- anti-CdI2-type dititanium oxide, (10-10) slab, 7.7 Å thick film: LDA (remark: doubtful: it includes the strain energy of another functional's geometry) surface formation energy 2.97 J m-2
- In4P3As [#8]: r2SCAN conduction-band effective mass 0.06 mₑ
- Mg4ZnO5 [#71]: rigid-ion Morse (force field) (remark: without LO-TO splitting) highest Γ-point phonon frequency 677 cm^-1
- Ta3NbO10 [#38], neutral Nb self-interstitial, 28 atoms per supercell, pure elements as reference: PBEsol ΔE_f 2.65 eV
- zinc silicon nitride [#160], B-on-Si substitution, x_B = 25%: mBJ max. atomic spin moment m_s 0.298 μ_B
- zinc-blende indium bismuthide, (110) slab, 9.7 Å thick film: PBE electron affinity (EA) 3.97 eV
- Ga2AlP2As [#156], Te-on-P substitution (next to 1 Al and 3 Ga), 1/8 substitution: LDA theoretical widest gap in the density of states around E_F 1.012 eV, theoretical E_gap (HOMO-LUMO) 0.000 eV
- Ni3Fe [#139]: r2SCAN (remark: doubtful: it includes the strain energy of another functional's geometry) formation energy -0.09 eV per atom
- 2H-tin(IV) sulfide [#164], 2D form, layer count 1: LDA conduction-band effective mass 0.37 mₑ
- zirconium titanate [#88]: MS2 (remark: doubtful: it includes the strain energy of another functional's geometry) mixing enthalpy with respect to P42/nmc ZrO2 and P42/nmc TiO2 -45.40 meV/atom
- SrCaTe2 [#123], (110) slab, 19.4 Å thick film: PBEsol+D3(BJ) valence band maximum below the vacuum level 4.36 eV
- CaPbTe2 [#166], (11-20) slab, 9.0 Å thick film: PBEsol theoretical electronic band gap 1.41 eV